{"compound": "R-type WS2/MoS2 heterobilayer (WS2 on top) with AbA CaC stacking", "system": "sites lettered from the bottom, anions in capitals, strained to a common lattice, doped by two symmetric gates, carriers at 300 K, atoms held fixed, steps are vacuum above minus below, each extrapolated to the plane midway between the outermost atoms", "method": "LDA", "remark": "the same calculation in r2SCAN+rVV10 missed its lab check", "electrostatic potential step with 3×10¹³ electrons per cm² [mV]": 169.9}
{"compound": "bare Mo(110)", "system": "C atom (in CO; bonded to O, and to 3 Mo of the surface; one of 2 alike) of the adsorbed product of the step Co(C5H5)(CO)* → Co(C5H5)* + CO* (earlier: CoCp(CO)2 dissociates at its bond to CO), coverage 0.89 per nm²", "method": "r2SCAN ΔSCF on r2SCAN+rVV10 geometries", "remark": "its lab check passed, but had no case like this; the product may have lower forms", "core-level C 1s binding energy (from the Fermi level, calibrated to one measured line) [eV]": 284.51}
{"compound": "Hf-substituted InGaZnO4 (R3m, 25% of the Zn sublattice, 3.1×10²¹ cm⁻³)", "system": "crystal with Ga and Zn in separate layers, periodic array of neutral dopants, at the undoped r2SCAN lattice, no spin-orbit coupling", "method": "LAK on r2SCAN geometries", "remark": "not checked against measurements", "Fermi level above the conduction band edge (undoped host with as many electrons in rigid bands) [eV]": 2.663, "density of states at the Fermi level (undoped host with as many electrons in rigid bands) [per eV per cm³]": 5.5e+21}
{"compound": "P42/nmc-phase Hf0.5Zr0.5O2 whose cation sites are 6.25% Al and whose O sites are 1.56% vacant, the vacancies compensating the dopant", "system": "stress-free, one quasi-random Hf15Zr15Al2O63 cell", "method": "r²SCAN", "remark": "not checked against measurements; the tetragonal cell has distorted in this method", "shortest edge of the pseudocubic cell [Å]": 5.070, "middle edge of the pseudocubic cell [Å]": 5.071, "longest edge of the pseudocubic cell [Å]": 5.223}
{"compound": "alpha-AlF3", "system": "boron in an interstitial position", "method": "DD-RSH-CAM", "remark": "a lower state may be missing; this method missed its lab check", "highest stable charge [e]": 3, "lowest stable charge [e]": -3}
{"compound": "a vacancy of W in amorphous Ru46W28N26", "system": "mean over sites", "method": "RPBE on r2SCAN geometries", "remark": "not checked against measurements; a learned potential made the glass; only 2 sites gave a value; sites were chosen for an easy hop of the host's atom", "formation energy (against bulk W) [eV]": 1.67}
{"compound": "adlayer of Cp on Si-terminated PtSi(011) (axes b < a < c)", "system": "1.58 nm² cell", "method": "rev-vdW-DF2", "work function (2.5 per nm²) [eV]": 3.95, "mean Bader charge per adsorbate (2.5 per nm²) [e]": -1.18, "work function (3.2 per nm²) [eV]": 4.09, "mean Bader charge per adsorbate (3.2 per nm²) [e]": -0.96, "work function (3.8 per nm²) [eV]": 4.17, "mean Bader charge per adsorbate (3.8 per nm²) [e]": -0.79}
{"compound": "structurally rearranged NH2- and NH-functionalized amorphous Si3N4 that has adsorbed 6.9 HCl molecules per square nanometer", "system": "removal of one surface atom as NH3(g), 1.16 nm² cell", "method": "rev-vdW-DF2//r2SCAN+rVV10", "remark": "not checked against measurements; a rebuilt layer, which a real surface needn't reach; an upper bound; one patch of a glass that a learned potential made", "removal energy (at the easiest site found, with any ligands taken from the surface) [eV]": 1.28}
{"compound": "P-4m2 Si3Ge with 1.9×10²⁰ B atoms/cm³ occupying 1.56% of the Ge positions", "system": "ordered alloy, periodic array of neutral dopants, at the undoped r2SCAN lattice, no spin-orbit coupling", "method": "LAK on r2SCAN geometries", "remark": "the same calculation in HSE06 missed its lab check", "optical effective mass along c (undoped host with as many holes in rigid bands) [m_e]": 0.326, "optical effective mass perpendicular to c (undoped host with as many holes in rigid bands) [m_e]": 0.330}
{"compound": "amorphous oxide with a metal composition of In:Ga:Zn = 1:3:2", "system": "O atom (neighbours Ga at 1.87 Å (which has 5 O), Ga at 1.90 Å (4 O), Zn at 1.98 Å (4 O); 3.96 Å from the defect) at an O vacancy (charge +2; the missing O was bonded to 1 In, 1 Ga and 1 Zn; nearest metals In at 2.2 Å, Ga at 2.5 Å, Zn at 2.7 Å, Zn at 3.0 Å and Ga at 3.8 Å), 1 eV broadening, energy scale calibrated to ZnO's measured peak", "method": "r2SCAN with a full core hole", "remark": "such values missed their lab check; a learned potential made the glass; includes a lasting rearrangement of the glass", "onset of the O K-edge absorption (where the cross-section reaches 0.25 Mb) [eV]": 532.41, "centroid of the O K-edge absorption (over 528 to 548 eV) [eV]": 538.84, "peak energy of the O K-edge absorption (1st of 2 peaks) [eV]": 534.4, "peak energy of the O K-edge absorption (2nd of 2 peaks) [eV]": 541.7}
{"compound": "F at the Cu/TiN coincidence phase boundary with (111) planes facing each other and N-terminated TiN", "system": "most stable interstitial site, one solute atom per 0.66 nm², matched at 4:3 surface cells, rotated by 30°, TiN strained by -2.4% and -2.4%", "method": "r²SCAN", "remark": "not checked against measurements; an idealized interface, with no sites tried inside the TiN", "segregation energy from a substitutional site in bulk Cu (negative if bound) [eV]": 0.44}
{"compound": "O in place of one Al atom 2.5 Å below the Al/Sc-terminated Al3Sc(111) surface", "system": "O relaxes off the site", "method": "RPBE on rescaled rev-vdW-DF2 geometries", "remark": "the same calculation in rev-vdW-DF2 missed its lab check on pure metals; metastable, as the impurity lies lower away from the site", "substitution energy (O taken from gaseous H2O minus H2, Al returned to solid Al) [eV]": 0.64, "segregation energy (from the like site 4.9 Å deep, negative if this site is favored) [eV]": -0.15}
{"compound": "transition state for Si(OCH3)3(CH2CH2CH3) + cyclo[CH2SiH2CH2SiH2] → Si(OCH3)2(CH2CH2CH3)(CH2SiH2CH2SiH2OCH3) in the gas phase", "system": "singlet path; second reactant: a molecular model of a carbosilane ring of two Si; surface modeled: a low-k organosilicate", "method": "ωB97X-D3(BJ)", "Si-O distance (forming bond) [Å]": 1.80, "Si-O Mayer bond order (forming bond)": 0.66}
{"compound": "fluorinated bixbyite In2O3(111), with 3.4 bridging F per nm², after adsorbing 3.4 HF per nm²", "system": "removal of one surface atom as InF3(g), 1.78 nm² cell", "method": "rev-vdW-DF2//r2SCAN+rVV10", "remark": "not checked against measurements; a rebuilt layer, which a real surface needn't reach; an upper bound", "removal energy (at the easiest site found, with any ligands taken from the surface) [eV]": 3.93}
{"compound": "V_O in a-InGaZnO4 (cooling rate 270 K/ps)", "system": "168-atom sample no. 8", "method": "r2SCAN + transition-state theory", "remark": "a learned potential made the glass; not checked against measurements; corrected for the glass's own relaxation", "log10 of the defect's diffusivity in cm²/s (at 100 °C, Fermi level at the conduction band minimum, with trapping at charge 0)": -18.8, "log10 of the defect's diffusivity in cm²/s (at 200 °C, Fermi level at the conduction band minimum, with trapping at charge 0)": -15.2, "log10 of the defect's diffusivity in cm²/s (at 300 °C, Fermi level at the conduction band minimum, with trapping at charge 0)": -12.9, "log10 of the defect's diffusivity in cm²/s (at 400 °C, Fermi level at the conduction band minimum, with trapping at charge 0)": -11.3}
{"compound": "TiRhSi (titanium rhodium silicide)", "space_group": "Pnma", "system": "r2SCAN structure, axes b < a < c", "method": "r2SCAN + Boltzmann transport with a constant mean free path", "remark": "this method missed its lab check; a component's sign depends on the scattering that is assumed; the bands' parts of the mean Hall coefficient nearly cancel, so unequal scattering could change even its sign", "ordinary weak-field Hall coefficient at 295 K (negative if electron-like) (field along a) [×10⁻¹⁰ m³/C]": -0.828, "ordinary weak-field Hall coefficient at 295 K (negative if electron-like) (field along b) [×10⁻¹⁰ m³/C]": 2.23, "ordinary weak-field Hall coefficient at 295 K (negative if electron-like) (field along c) [×10⁻¹⁰ m³/C]": 0.769, "ordinary weak-field Hall coefficient at 295 K (negative if electron-like) (averaged over directions) [×10⁻¹⁰ m³/C]": 0.724}
{"compound": "BaTiO3 (barium titanium oxide)", "space_group": "P4mm", "system": "tetragonal perovskite structure, in shear on (010) along [100], other stresses relaxed", "method": "r²SCAN", "remark": "in r2SCAN the structure is unstable, or nearly so, even before it's strained", "strain energy (at 21% shear strain) [meV/atom]": 232.8, "strain energy (at 22.8% shear strain) [meV/atom]": 275.6}
{"compound": "the aqueous cleavage of the Si-O bond of SiF2-O in the ring SiF2O(SiH2O)3 (a cluster model of SiO2) by F⁻", "system": "3 further explicit waters, etchant at 1 mol/L, an alternative to the lowest path found, associative path", "method": "LC-ωPBE-D3(BJ)/SMD//B3LYP-D4", "remark": "this method missed its lab check", "Gibbs energy barrier at 25 °C (largest rise from the reactants or any minimum reached first) [kJ/mol]": 47.0}
{"compound": "gas-phase reaction Ir(MeCp)(chd) + NH3 → Ir(NH2)(chd) + MeCpH", "system": "chd: 1,3-cyclohexadiene", "method": "CCSD(T)//PBE0-D3(BJ)", "remark": "not checked against measurements", "reaction enthalpy at 298 K [kJ/mol]": 193.6}
{"compound": "F⁺ elimination from C2F3Cl⁺ in vacuum to yield CF2CCl", "system": "parent molecule: chlorotrifluoroethylene", "method": "ωB97M-V//ωB97X-D3(BJ)", "remark": "not checked against measurements", "dissociation energy at 0 K [eV]": 13.04}
{"compound": "gaseous GeH2MeCl", "system": "name: chloro(methyl)germane", "method": "ωB97M-V//ωB97X-D3(BJ)", "remark": "not checked against measurements; the ion is at best metastable", "anion vertical detachment energy [eV]": 2.12}
{"compound": "HfO2/SiO2/Si(001)", "system": "O atom (bonded to 2 Si at 1.62 Å with an angle of 146°; 2.5 Å into the amorphous SiO2 from the Si/SiO2 interface at the channel's upper face) in a stack", "method": "PBEsol ΔSCF on HSE06 geometries", "remark": "atoms' shifts narrowly missed their lab check; one small model of the interface", "core-level O 1s binding-energy shift (relative to the mean line inside the amorphous SiO2 on the channel's upper face) [eV]": 0.01, "initial-state part of the O 1s shift (relative to the mean line inside the amorphous SiO2 on the channel's upper face) [eV]": -0.04, "final-state (screening) part of the O 1s shift (relative to the mean line inside the amorphous SiO2 on the channel's upper face) [eV]": 0.05}
{"compound": "magnesium- and zirconium-codoped wurtzite AlN, with 8.33% and 8.33% of cation sites occupied, respectively", "system": "(0001) film at -3% biaxial strain, one quasi-random Al40Mg4Zr4N48 cell", "method": "r2SCAN+rVV10", "remark": "this method missed its lab check", "electromechanical coupling kt² [%]": 4.6}
{"compound": "the gas-phase reaction Pt(C2H4)(CO)3 → Pt(CO)3 + C2H4", "method": "PBE0-D3(BJ)", "Pt-C distance to the leaving ligand in the reactant [Å]": 2.317, "total Wiberg-Mayer bond order to the leaving ligand": 0.54, "Bader charge on the leaving ligand in the reactant [e]": 0.05, "electronic dissociation energy to unrelaxed fragments [kJ/mol]": 119}
{"compound": "baddeleyite-type HfO2", "system": "cobalt in an interstitial position, charge +1, spin 1, about Ci symmetry, nucleus: Hf with 7 O at 2.04 to 2.24 Å, 3.79 Å from the atom with the most spin, mean of 2 alike", "method": "HSE06", "remark": "hardly checked against measurements for such a metal; the isotropic part lacks core polarization", "isotropic ¹⁷⁷Hf hyperfine coupling a [MHz]": 0.47, "axial ¹⁷⁷Hf hyperfine coupling b (A∥ = a + 2b) [MHz]": 0.15}
{"compound": "AlN(0001), with NH2 on three in four of the top Al atoms and NH3 on the rest, carrying the product of N-H* + Mo(NtBu)2(NMe2)2 → N-Mo(NtBu)2(NMe2)* + HNMe2", "system": "H2 adsorbed, 1.00 nm² cell", "method": "r2SCAN+rVV10", "remark": "not checked against measurements; the polar slab has an unscreened field; the precursor's own reaction is doubtful", "molecular adsorption energy (negative if bound) [eV]": -0.10}
{"compound": "cubic GaSb", "system": "tellurium on the antimony site, charge +1, no free-carrier scattering, 1e20 defects/cm³", "method": "r2SCAN + T-matrix and Boltzmann transport", "remark": "this method missed its lab check on dopants that give free carriers; the defect's scattering is probably a little low", "lattice thermal conductivity at 200 K [W/(m K)]": 49.6, "lattice thermal conductivity at 400 K [W/(m K)]": 23.4, "lattice thermal conductivity at 600 K [W/(m K)]": 14.5}
{"compound": "CH2CH2OH on W(110)", "method": "rev-vdW-DF2", "O-H bond length within the adsorbate [Å]": 0.98}
{"compound": "Cu + Zr system (two neutral atoms in free space)", "system": "lowest electronic state found, relative to the separate atoms", "method": "scalar-relativistic ωB97M-V", "remark": "not checked against measurements", "interaction energy (1.2 Å apart) [eV]": 44.94, "interaction energy (1.3 Å apart) [eV]": 28.12, "interaction energy (1.4 Å apart) [eV]": 17.56, "interaction energy (1.5 Å apart) [eV]": 10.91, "interaction energy (1.6 Å apart) [eV]": 6.687, "interaction energy (1.8 Å apart) [eV]": 2.176}
{"compound": "wurtzite Al0.67Sc0.33N with O on 12.5% of the anion sites and compensating vacancies on 4.17% of the cation sites", "system": "stress-free, one quasi-random Al30Sc16N42O6 cell, single domain", "method": "HSE06", "remark": "not checked against measurements", "elastic constant C11 [GPa]": 283, "elastic constant C12 [GPa]": 139, "elastic constant C13 [GPa]": 118, "elastic constant C33 [GPa]": 189, "elastic constant C44 [GPa]": 98}
{"compound": "Lu/Ta co-doped tetragonal ZrO2 (P42/nmc) with 3.12% Lu and 3.12% Ta on the cation sites", "system": "stress-free, one quasi-random Zr30LuTaO64 cell", "method": "HSE06", "remark": "not checked against measurements", "shortest edge of the pseudocubic cell [Å]": 5.076, "middle edge of the pseudocubic cell [Å]": 5.079, "longest edge of the pseudocubic cell [Å]": 5.206}
{"compound": "F-terminated Si0.5Ge0.5(100)-(2×1) surface with one F per dimer atom", "system": "etch step F2(g) → F (on a further Si and a further Ge) + F (on its neighbour Ge), with the surface's Si-Ge parted (the first reaction of F2 near the Ge-Ge back bond of (*Ge)2(*SiF)GeF), 1.22 nm² cell", "method": "rev-vdW-DF2//r2SCAN+rVV10", "remark": "not checked against measurements; one random arrangement of the alloy", "adsorption energy before reaction (negative if bound) [eV]": -0.19, "reaction energy (from the separated reactants to the product) [eV]": -4.86}